Simulation summary

* decomposition of adsorbed Zn(C₂H₅)₂ to adsorbed Zn(C₂H₅) and adsorbed C₂H₅ on Rh(111) with 6.0 preadsorbed Cl atoms per nm², periodic surface cell of 1.01 square nanometres: harmonic transition-state theory on optB88-vdW//rev-vdW-DF2 (remark: the same calculation in rev-vdW-DF2 missed its lab check on clean surfaces' barriers; may be too fast, as any rise to the separated fragments isn't counted) log10 of the forward rate constant in s⁻¹ (200 °C) 12.2, log10 of the forward rate constant in s⁻¹ (300 °C) 12.3, log10 of the forward rate constant in s⁻¹ (400 °C) 12.4
* dissociation of adsorbed Hacac into adsorbed acac and H on Ru(101̄1), Hacac: acetylacetone (enol), acac: acetylacetonate: harmonic transition-state theory on RPBE//rev-vdW-DF2 log10 of the forward rate constant in s⁻¹ (200 °C) 6.9, log10 of the forward rate constant in s⁻¹ (300 °C) 8.0, log10 of the forward rate constant in s⁻¹ (400 °C) 8.8, log10 of the backward rate constant in s⁻¹ (300 °C, per site at unit coverages) 0.8, log10 of the reaction probability per collision from the gas (300 °C) -10.3
* reaction Ir(MeCp)(cod)* → Ir(cyclo[CCH2CH2CHCHCH2CH2CH])(MeCp)* + H* on Ir(111) precovered with 1.2 (MeCp) per nm², 1.61 nm² cell, cod: 1,5-cyclooctadiene: harmonic transition-state theory on r²SCAN+rVV10//rev-vdW-DF2 (remark: the same calculation in rev-vdW-DF2 missed its lab check on clean surfaces' barriers; the barrier may be too high, as the path starts above the reactants' lowest state; may be too fast, as any rise to the separated fragments isn't counted) log10 of the forward rate constant in s⁻¹ (200 °C) 7.5, log10 of the forward rate constant in s⁻¹ (300 °C) 8.1, log10 of the forward rate constant in s⁻¹ (400 °C) 8.6
* the reaction Al(CH3)2Cl* + Ti(CH3)Cl3* → Al(CH3)2Cl2* + Ti(CH3)Cl2* on Al-terminated γ-TiAl(110): harmonic transition-state theory on RPBE//rev-vdW-DF2 (remark: the saddle is only one stage's, and another may be higher; DFT didn't follow the whole path) log10 of the forward rate constant in s⁻¹ (200 °C, per site at unit coverages) 6.6, log10 of the forward rate constant in s⁻¹ (300 °C, per site at unit coverages) 7.9, log10 of the forward rate constant in s⁻¹ (400 °C, per site at unit coverages) 8.8
* H-loss step CH₃CH₂CH* → CH₃CH₂C* + H* on the ScSi(010) slab (Sc/Si-terminated, bulk cell edges c < a < b): harmonic transition-state theory on rev-vdW-DF2 (remark: this method missed its lab check on barriers; the program warned about an electronic state) log10 of the forward rate constant in s⁻¹ (200 °C) 5.3, log10 of the forward rate constant in s⁻¹ (300 °C) 6.8, log10 of the forward rate constant in s⁻¹ (400 °C) 7.8, log10 of the backward rate constant in s⁻¹ (300 °C, per site at unit coverages) 4.4
* reaction Ni(cyclo[C(CHCH3)CHCHCHCH])* → Ni* + cyclo[C(CHCH3)CHCHCHCH]* on Ni/Si-terminated NiSi(111): harmonic transition-state theory on RPBE//rev-vdW-DF2 (remark: the saddle has no imaginary mode on a rigid slab; the surface itself rearranges; the saddle is mainly another motion than the bond's breaking) log10 of the forward rate constant in s⁻¹ (200 °C) 0.0, log10 of the forward rate constant in s⁻¹ (300 °C) 2.1, log10 of the forward rate constant in s⁻¹ (400 °C) 3.7, log10 of the backward rate constant in s⁻¹ (300 °C, per site at unit coverages) 6.5
* the reaction MoCl* + H* → Mo* + HCl* on Mo/N-terminated β-Mo2N(001): harmonic transition-state theory on RPBE//rev-vdW-DF2 log10 of the forward rate constant in s⁻¹ (200 °C, per site at unit coverages) -18.8, log10 of the forward rate constant in s⁻¹ (300 °C, per site at unit coverages) -13.3, log10 of the forward rate constant in s⁻¹ (400 °C, per site at unit coverages) -9.4, log10 of the backward rate constant in s⁻¹ (300 °C, per site at unit coverages) 8.3
* reaction Sc(MeCp)3* + H* → Sc(MeCp)2* + MeCpH* on Al/Sc-terminated Al3Sc(111), MeCpH: 1-methylcyclopentadiene: harmonic transition-state theory on r²SCAN+rVV10//rev-vdW-DF2 (remark: the same calculation in rev-vdW-DF2 missed its lab check on barriers; the saddle is only one stage's, and another may be higher; DFT didn't follow the whole path) log10 of the forward rate constant in s⁻¹ (200 °C, per site at unit coverages) -1.7, log10 of the forward rate constant in s⁻¹ (300 °C, per site at unit coverages) 0.9, log10 of the forward rate constant in s⁻¹ (400 °C, per site at unit coverages) 2.7, log10 of the backward rate constant in s⁻¹ (300 °C, per site at unit coverages) 2.3
* bond-breaking step MoO₂I₂* → MoO₂I* + I* on boron-precovered molybdenum (110), 23.2 B nm⁻², periodic surface cell of 1.12 square nanometres: harmonic transition-state theory on RPBE//rev-vdW-DF2 (remark: the path may rise further; only an estimate, as no saddle converged; may be too fast, as any rise to the separated fragments isn't counted) log10 of the forward rate constant in s⁻¹ (200 °C) 8.0, log10 of the forward rate constant in s⁻¹ (300 °C) 8.7, log10 of the forward rate constant in s⁻¹ (400 °C) 9.2, log10 of the reaction probability per collision from the gas (300 °C) -5.8
* COH* dissociation into OH* and C* on the Si-terminated NiSi₂(111) surface: harmonic transition-state theory on r²SCAN+rVV10//rev-vdW-DF2 (remark: the same calculation in rev-vdW-DF2 missed its lab check on barriers) log10 of the forward rate constant in s⁻¹ (200 °C) 6.4, log10 of the forward rate constant in s⁻¹ (300 °C) 7.6, log10 of the forward rate constant in s⁻¹ (400 °C) 8.4, log10 of the backward rate constant in s⁻¹ (300 °C, per site at unit coverages) -0.4
* the reaction SiCl2CH2CHCH2* → CH2CHCH2* + SiCl2* on Si-terminated CoSi2(111): harmonic transition-state theory on optB88-vdW//rev-vdW-DF2 (remark: the same calculation in rev-vdW-DF2 missed its lab check on barriers) log10 of the forward rate constant in s⁻¹ (200 °C) 9.0, log10 of the forward rate constant in s⁻¹ (300 °C) 9.9, log10 of the forward rate constant in s⁻¹ (400 °C) 10.5, log10 of the backward rate constant in s⁻¹ (300 °C, per site at unit coverages) 11.2
* SiH₂OH* → SiHOH* + H* on Ru/Si-terminated RuSi(110) with the CsCl structure: harmonic transition-state theory on RPBE//rev-vdW-DF2 log10 of the forward rate constant in s⁻¹ (200 °C) 8.2, log10 of the forward rate constant in s⁻¹ (300 °C) 9.2, log10 of the forward rate constant in s⁻¹ (400 °C) 9.9, log10 of the backward rate constant in s⁻¹ (300 °C, per site at unit coverages) 10.6
* reaction C₂H₆* → 2 CH₃* on Si-terminated tetragonal MoSi₂(112): harmonic transition-state theory on r²SCAN+rVV10//rev-vdW-DF2 (remark: the same calculation in rev-vdW-DF2 missed its lab check on barriers) log10 of the forward rate constant in s⁻¹ (200 °C) -8.5, log10 of the forward rate constant in s⁻¹ (300 °C) -4.8, log10 of the forward rate constant in s⁻¹ (400 °C) -2.2, log10 of the backward rate constant in s⁻¹ (300 °C, per site at unit coverages) -16.9, log10 of the reaction probability per collision from the gas (300 °C) -16.8
* AlH₂–N(CH₃)₃ bond cleavage in adsorbed AlH₂(N(CH₃)₃), leaving AlH₂* and N(CH₃)₃*, on the Al/Ni-terminated (110) surface of NiAl: harmonic transition-state theory on optB88-vdW//rev-vdW-DF2 (remark: the same calculation in rev-vdW-DF2 missed its lab check on barriers) log10 of the forward rate constant in s⁻¹ (200 °C) 6.8, log10 of the forward rate constant in s⁻¹ (300 °C) 8.0, log10 of the forward rate constant in s⁻¹ (400 °C) 8.8, log10 of the backward rate constant in s⁻¹ (300 °C, per site at unit coverages) 8.7
* the reaction Si3H8* + Cl* → SiH3SiH2SiH2* + HCl* on Si-terminated tetragonal WSi2(112): harmonic transition-state theory on RPBE//rev-vdW-DF2 log10 of the forward rate constant in s⁻¹ (200 °C, per site at unit coverages) -4.4, log10 of the forward rate constant in s⁻¹ (300 °C, per site at unit coverages) -1.5, log10 of the forward rate constant in s⁻¹ (400 °C, per site at unit coverages) 0.5, log10 of the backward rate constant in s⁻¹ (300 °C, per site at unit coverages) 3.3
* reaction Al(C2H5)2(acac)* → Al(C2H5)2* + acac* on Al-terminated RuAl(100), acac: acetylacetonate: harmonic transition-state theory on rev-vdW-DF2 (remark: this method missed its lab check on barriers; only an estimate, as no saddle converged) log10 of the forward rate constant in s⁻¹ (200 °C) -5.6, log10 of the forward rate constant in s⁻¹ (300 °C) -2.2, log10 of the forward rate constant in s⁻¹ (400 °C) 0.3, log10 of the backward rate constant in s⁻¹ (300 °C, per site at unit coverages) 10.4, log10 of the reaction probability per collision from the gas (300 °C) -0.1